- MnPt3Se8 (No. 12): rSCAN magnetic moment 0.3 μB/atom